First-principles data

1. oxygen at the Σ9 (114)[1$\bar{1}$0] symmetric tilt grain boundary in bcc molybdenum, 1 solute atom per 0.84 nm²: r2SCAN meta-GGA (remark: not checked against measurements) free-surface segregation energy from an interstitial site in bulk Mo (negative if bound) (solute left where the cleavage finds it) -3.73 eV